Q: What does RPBE//rev-vdW-DF2 give for the reaction SiH<sub>4</sub>(a) + F(a) → SiH<sub>3</sub>(a) + HF(a) on Si-terminated (112) tetragonal MoSi<sub>2</sub> precovered to 16.9 F per nm² (slab area 1.24 × 10⁻¹⁴ cm² per cell) (remark: not checked against measurements; the surface itself rearranges; the layer rearranges into a higher form than its reference, and a lower one may exist; the layer has a lower arrangement that the search missed; may include a further rebuilding of the surface)?
A: The reaction energy (each species adsorbed separately) is 1.20 eV.

Task: estimate the HSE06 on r2SCAN+rVV10 geometries result for sphalerite-type ZnO with Zr occupying 2.08% of the cation sublattice and compensating vacancies occupying 2.08% of it (σ = 0, single SQS configuration, Zn<sub>46</sub>ZrO<sub>48</sub>) (remark: this method missed its lab check).
Answer: theoretical band gap (counting any defect levels) 2.35 eV

Task: estimate the RPBE ΔSCF on r2SCAN+rVV10 geometries result for an O atom (in C3NiO3; bonded to C; O-C 1.14 Å) of the adsorbed product of the step Ni(CO)4 → Ni(CO)3* + CO* on adsorbate-free Rh (111) facet (surface coverage 1.01 nm⁻²) (remark: its lab check passed, but had no case like this; the product may have lower forms; a charge-transfer final state, so the main line may lie higher).
Answer: core-level O 1s binding energy (from the Fermi level, calibrated to one measured line) 532.52 eV

Task: estimate the HSE06 on r2SCAN geometries result for an O atom (bonded to 3 In and 1 Ga; 3.48 Å from the defect) at interstitial H (charge -1; as a hydroxyl; nearest metals Ga at 2.4 Å, Zn at 2.5 Å, In at 2.6 Å, In at 2.8 Å and In at 2.9 Å) in amorphous In-Ga-Zn oxide (In:Ga:Zn = 3:1:1) (remark: such values missed their lab check; a learned potential made the glass; it may ionize in a larger cell; metals trap two of the electrons, and in HSE06 such forms are almost never as stable as charge +1; includes a lasting rearrangement of the glass; the sign means little, as η is near 1).
Answer: quadrupole coupling C_Q of ¹⁷O -1.70 MHz

Q: What does RPBE on r2SCAN geometries give for Ir replacing Hf (Ir<sub>Hf</sub>) in HfN (#225) (remark: not checked against measurements)?
A: The solution energy (against bulk Ir and bulk Hf) is 4.47 eV.

Task: estimate the RPBE//r2SCAN+rVV10 result for the removal of one surface atom as SiF3(g) on 4H-SiC(11-20) dosed from the pristine state to 14.9 adsorbed HF per nm² (periodic surface cell, 1.07 nm² in area) (remark: not checked against measurements; a rebuilt layer, which a real surface needn't reach; an upper bound).
Answer: removal energy (at the easiest site found, with any ligands taken from the surface) 3.76 eV

Q: What does r2SCAN+rVV10 on r2SCAN geometries give for one impact of a neutral 25 eV Ar atom on Si(100)-(2×1), with one OH and one H on each dimer, and every OH on the same side of the row (incident along the normal, aimed at a point 0.1 Å from the highest Si atom, on a line that passes 0.97 Å from H 2.0 Å above the top and 0.73 Å from O 1.5 Å above the top, slab at 0 K) (remark: not checked against measurements; a longer run might end differently; one trajectory, not a mean)?
A: The lasting energy change (of the relaxed slab and whatever left it, at rest, over the untouched slab and the free projectile) is 3.33 eV.

Q: What does B2GP-PLYP-D3(BJ)//ωB97X-D3(BJ) give for the gas-phase dissociation Sc(OH)(OEt)2 → Sc(OEt)2 + OH (remark: not checked against measurements)?
A: The bond dissociation energy at 0 K is 5.41 eV.

Task: estimate the HSE06 result for an N dangling bond plus added F (two Si back-bonds) near the Si<sub>3</sub>N<sub>4</sub>/Al<sub>0.25</sub>Ga<sub>0.75</sub>N polar-face interfaces (amorphous Si<sub>3</sub>N<sub>4</sub> on Al<sub>0.25</sub>Ga<sub>0.75</sub>N(000-1) (N face), interface no. 2, 4.6 Å from the interface into the Si<sub>3</sub>N<sub>4</sub>) (remark: one site in one model; the site was built around H, so may be tight; a lower structure may be missing; a nearby site is lower; a lower state of another sort isn't counted; not checked against measurements).
Answer: binding energy (positive if bound) relative to interstitial F 4.7 Å into the amorphous Si3N4 (Fermi level at mid-gap of Al0.25Ga0.75N) -0.54 eV

Task: estimate the r2SCAN molecular dynamics result for the recoil ejection of OH from the surface of restructured form of amorphous Al<sub>2</sub>O<sub>3</sub> with OH (one run with OH recoiling as a unit at an initial 7.591 eV along the outward normal, bound to the surface by 1 O–Al bond, its O starting 0.41 Å below the uppermost atom, 1.11 nm² supercell at 0 K) (remark: a learned potential made the glass).
Answer: kinetic energy of the OH along the normal (at 5.96 fs) 6.32 eV, kinetic energy of the OH along the normal (at 12.73 fs) 4.38 eV, kinetic energy of the OH along the normal (at 20.79 fs) 2.78 eV, kinetic energy of the OH along the normal (at 29.79 fs) 1.77 eV, kinetic energy of the OH along the normal (at 43.29 fs) 1.07 eV and kinetic energy of the OH along the normal (at 58.29 fs) 0.74 eV

Task: estimate the ωB97X-D3(BJ) result for gaseous MnCp(CO)2(NH3)⁺ (doublet, cation of: amminedicarbonyl(cyclopentadienyl)manganese).
Answer: zero-point energy 3.876 eV

Task: estimate the r2SCAN result for an In atom (with a share of the trapped electrons; neighbours O at 2.11, 2.12, 2.25 and 2.44 Å; nearest metal Ga at 2.67 Å; 4.56 Å from the defect) at interstitial H (charge -1; as a hydroxyl; nearest metals Zn at 2.5 Å, Zn at 2.6 Å, Zn at 2.6 Å, Zn at 2.6 Å and In at 2.7 Å) in a-In–Ga–Zn–O with cation ratio In:Ga:Zn = 1:1:2 (remark: not checked against measurements; a learned potential made the glass; it may ionize in a larger cell; metals trap two of the electrons, and in HSE06 such forms are almost never as stable as charge +1; includes a lasting rearrangement of the glass; without the cell's charged background, about 0.2 eV higher per unit of positive charge; with the core hole its sign may differ).
Answer: initial-state In 1s binding-energy shift (relative to its element's mean in the defect-free film) 0.30 eV and initial-state In 1s binding-energy shift (relative to the same atom without the defect) 0.21 eV

Q: What does ωB97X-D3(BJ) give for the product complex of the gas-phase silylation TaH3Cp2 + SiH4 → TaH3(SiH3)Cp + CpH (spin-zero state)?
A: The H-C distance (bond that the reaction forms) is 1.10 Å and the H-C Mayer bond order (bond that the reaction forms) is 0.94.

Q: What does r2SCAN ΔSCF on HSE06 geometries give for an O atom (bonded to 3 Ga at 1.87 to 1.95 Å; 3.5 Å from the defect's centre; 3.9 Å into the amorphous InGaZnO4 from the interface) at N on O's site with added H (charge 0; 0.7 Å into the amorphous InGaZnO4 from the interface) in a stack of non-crystalline Al<sub>2</sub>O<sub>3</sub> layer over a non-crystalline InGaZnO<sub>4</sub> underlayer (remark: atoms' shifts narrowly missed their lab check; one small model of the interface; includes a wider rearrangement of the stack)?
A: The core-level O 1s binding-energy shift (relative to the same atom without the defect) is -0.02 eV.

Q: What does r2SCAN with semicore states give for an O atom (bonded to 3 Ga at 1.83 to 2.26 Å) in a-In–Ga–Zn–O with cation ratio In:Ga:Zn = 1:4:1 (quenched structure 8, no defects) (remark: such values missed their lab check; a learned potential made the glass)?
A: The quadrupole coupling C_Q of ¹⁷O is 6.72 MHz.

Q: What does LAK ΔSCF on r2SCAN geometries give for an Al atom (bonded to 6 O at 1.83 to 2.06 Å; 5.4 Å into the amorphous Al2O3 from the electrode's outer plane) in a stack of non-crystalline Al<sub>2</sub>O<sub>3</sub> confined between the (001) faces of two TaN electrodes (remark: atoms' shifts narrowly missed their lab check; one small model of the interface; the stack has a lower, rebuilt form; the oxide's binding energies are probably too high)?
A: The core-level Al 2p binding energy (from the Fermi level, calibrated to one measured line) is 76.84 eV.

Task: estimate the HSE06 result for a complex of interstitial F and Ba replacing Hf (F<sub>i</sub>–Ba<sub>Hf</sub>) in monoclinic HfO<sub>2</sub> (#14) (lowest-energy configuration for each charge state) (remark: not checked against measurements).
Answer: lowest principal value of the elastic dipole (positive if it expands the crystal) (charge -1, Fermi level at the valence band top) 14.9 eV, middle principal value of the elastic dipole (positive if it expands the crystal) (charge -1, Fermi level at the valence band top) 28.1 eV and highest principal value of the elastic dipole (positive if it expands the crystal) (charge -1, Fermi level at the valence band top) 40.3 eV

Task: estimate the optB86b-vdW on r2SCAN geometries result for Ir diffusion via vacancies in Ti<sub>2</sub>AlC (#194) (substitutional on the Al site, paired with V_Al) (remark: the same calculation in r2SCAN missed its lab check).
Answer: activation energy of diffusion at a fixed vacancy concentration 0.58 eV

Task: estimate the HSE06 result for an As dangling bond (backed by two Ga) near the interface of Al2O3 on As-terminated GaAs(001) (0.7 Å into the GaAs from interface 1, the upper As-terminated (001) face of GaAs against Al2O3, total charge 0, reaction: among the atoms of As• + NH3, a step that breaks As-As, Al-N and N-H and forms As-N, As-H and Al-N) (remark: one path at one site in one model; a more direct path may be much lower; the dangling bond's spin starts on another atom; more than one step, with one saddle converged; not checked against measurements).
Answer: energy of the transition state relative to the neutral dangling bond alone and NH3 in the gas 2.37 eV

Task: estimate the r2SCAN result for three-coordinated Si defect (2 × Si, 1 × O neighbors) near the interface of Si(001) with a SiO<sub>2</sub>/HfO<sub>2</sub> stack, SiO<sub>2</sub> next to the Si (0.6 Å into the Si from interface 1, the upper (001) face of Si against SiO2, total charge 0, reaction: Si• + HCl → Si-Cl + H) (remark: one path at one site in one model; not checked against measurements).
Answer: reaction energy from separated reactants to separated products 0.61 eV

Q: What does optB86b-vdW give for monolayer PtSe2 on a polar monolayer of CuBiP2Se6 (√3×√3 on 1×1 cells, rotated by 30°, the polar layer strained to fit, as the polar layer's dipole switches from away from PtSe2 to toward it) (remark: not checked against measurements)?
A: The change in the electrostatic potential step (vacuum above minus below) is 0.523 V and the change in the mean electrostatic potential at PtSe2's atoms relative to the polar layer's is 0.212 V.

Task: estimate the r2SCAN result for an In atom (bonded to 5 O; 2.92 Å from the defect) at interstitial H (charge -1; as H on metal; nearest metals In at 1.8 Å, In at 2.6 Å, In at 2.9 Å, In at 3.0 Å and In at 3.1 Å) in a-In–Ga–Zn–O with cation ratio In:Ga:Zn = 10:1:1 (remark: not checked against measurements; a learned potential made the glass; the structure isn't a minimum in HSE06; usually not the lowest form at this charge; without the cell's charged background, about 0.2 eV higher per unit of positive charge; with the core hole its sign may differ).
Answer: initial-state In 1s binding-energy shift (relative to its element's mean in the defect-free film) 0.36 eV and initial-state In 1s binding-energy shift (relative to the same atom without the defect) 0.37 eV

Q: What does r2SCAN+rVV10 give for a freestanding (100)-oriented tetragonal Hf<sub>0.5</sub>Zr<sub>0.5</sub>O<sub>2</sub> (P42/nmc) thin film with a thickness of 8 cation layers (Miller indices referred to a 3.6 × 3.6 × 5.2 Å cell, alternating Hf and Zr planes, 1 H<sub>2</sub>O adsorbed per 37 Å² cell on each surface) (remark: not checked against measurements; it may have no barrier to the lower form; only metastable)?
A: The spacing between cation layers 1 and 2 (counted from the surface, mean of both faces) is 1.437 Å, the spacing between cation layers 2 and 3 (counted from the surface, mean of both faces) is 2.056 Å, the spacing between cation layers 3 and 4 (counted from the surface, mean of both faces) is 1.629 Å and the spacing between cation layers 4 and 5 (counted from the surface, mean of both faces) is 1.943 Å.

Task: estimate the r2SCAN+rVV10 on rev-vdW-DF2 geometries result for an ordered monolayer of the alkyne C14H26 (Ge-H* + R-C≡CH → Ge-CH=CHR*, R = dodecyl) on Ge(111):H (1 H per topmost Ge) (4.81 molecules per square nanometre, with 2 in the computational cell) (remark: this kind of calculation missed its lab check; such changes were mostly too negative).
Answer: change in work function on coating (the step in the vacuum level, with no band bending) -1.10 eV

Task: estimate the r2SCAN result for Sn diffusion along the coincidence interface of Cu(111) with Ru(0001) (matched at 13:12 surface cells, rotated by 16.1°, Ru strained by -2.7% and -2.7%) (remark: this method missed its lab check; an idealized interface).
Answer: segregation energy from its most stable site in bulk Cu (negative if bound) -0.45 eV

Task: estimate the r2SCAN result for an O atom (bonded to 2 Ga and 1 Zn; 2.81 Å from the defect) at an O vacancy (charge +2; the missing O was bonded to 1 In, 1 Ga and 2 Zn; nearest metals Zn at 2.6 Å, In at 2.6 Å, Ga at 2.7 Å, Zn at 2.8 Å and Ga at 3.2 Å) in a-In–Ga–Zn–O with cation ratio In:Ga:Zn = 1:1:4 (remark: such values missed their lab check; a learned potential made the glass).
Answer: quadrupole coupling C_Q of ¹⁷O -4.99 MHz and field-gradient asymmetry η 0.89

Q: What does r2SCAN+rVV10//rev-vdW-DF2 give for the reaction AlI3* → AlI2* + I* on Al-terminated θ-CuAl2(001) precovered with 2.2 acac per nm² (1.83 nm² cell, acac: acetylacetonate) (remark: the same calculation in rev-vdW-DF2 missed its lab check on clean surfaces' barriers; the layer rearranges into a higher form than its reference, and a lower one may exist; the layer has a lower arrangement that the search missed; the surface itself rearranges)?
A: The activation barrier from the adsorbed reactant is 0.25 eV.

Q: What does r2SCAN ΔSCF on r2SCAN+rVV10 geometries give for a surface Zn atom (bonded to 3 O, and to Cl of the adsorbate; 2.6 Å below the adsorbate-free surface's top heavy atom) beside reacted TiCl4 (split into Cl3Ti (on F, O and Zn) and Cl (on Zn)) on fluorinated wurtzite ZnO(10-10) (F coverage 11.9 nm⁻²) (surface coverage 0.75 nm⁻²) (remark: its lab check passed, but had no case like this; the surface is metastable, as it has a lower form; its calibration, in a metal, may not carry over; other products may be lower)?
A: The core-level Zn 2p3/2 binding energy (from the vacuum level of the adsorbate-free surface, calibrated to one measured line) is 1028.15 eV.

Q: What does DD-PBE0 on HSE06 geometries give for a complex of Sc replacing Ga and Fe replacing Ga (Sc<sub>Ga</sub>–Fe<sub>Ga</sub>) in wurtzite GaN (#186) (charge 0, spin 5/2, about C1 symmetry, nucleus: Ga with 4 N at 1.94 to 1.95 Å, 3.21 Å from the atom with the most spin)?
A: The net spin on the atom (in its Voronoi cell) is 0.010 electrons.

Q: What does r2SCAN ΔSCF on r2SCAN+rVV10 geometries give for a C atom (bonded to H, N and 2 C; C-N 1.48 Å, C-C 1.53 to 1.54 Å) of intact adsorbed SiH3(NiPr2) on hydroxylated monoclinic ZrO<sub>2</sub> (-111) facet with 4.5 μ-OH groups per nm² (surface coverage 0.75 nm⁻²) (remark: its lab check passed, but had no case like this; a bond of the surface opens)?
A: The core-level C 1s binding energy (from the vacuum level of the adsorbate-free surface, calibrated to one measured line) is 289.89 eV.

Q: What does r2SCAN with HSE06 band edges give for In on Al's site in Ga7AlAs8 (F-43m) (an ordered alloy)?
A: The only stable charge is 0.00 e.

Q: What does LDA on r2SCAN+rVV10 geometries give for (111)-oriented polar orthorhombic Hf<sub>0.5</sub>Zr<sub>0.5</sub>O<sub>2</sub> (space group Pca2_1) between short-circuited (0001)-oriented ruthenium electrodes (6 cation planes, ordered alloy, hcp Ru strained to fit the film, single-domain abrupt model, P vs cubic fluorite, top-interface electrode layer of Pt instead of Ru, P↑ toward the top) (remark: not checked against measurements)?
A: The out-of-plane electric field in the film (negative if it opposes the polarization) is 1.7 MV/cm.